Computed values

At the hybrid DFT (HSE06) level, AgAl3As2Te2 (space group P-4m2) shows a calculated VBM–CBM gap of 1.60 eV. At the HSEsol+SOC level, Cs2AuCdI (space group P4/nmm) shows a calculated VBM–CBM gap of 0.00 eV. At the LAK level, L12 CrNi3 (-2% uniaxial strain along [001]) shows a calculated VBM–CBM gap of 0.00 eV. According to hybrid DFT (HSE06), NiAuPb2 (space group P-3m1) (-3.6% biaxial strain in the (10-10) plane, other dimensions held) has a calculated VBM–CBM gap of 0.00 eV. At the DFT (LDA) level, In3GaSbPAs2 (space group Cm) shows a calculated VBM–CBM gap of 0.00 eV. According to hybrid DFT (HSE06), Ga2AlN2As (space group P3m1) has a calculated VBM–CBM gap of 0.00 eV. At the M06-SX level, InAlO2 (space group Pna2_1) shows a calculated VBM–CBM gap of 2.23 eV. At the DFT-PBEsol level, MgWS4 (space group P2/c) shows a calculated VBM–CBM gap of 0.00 eV.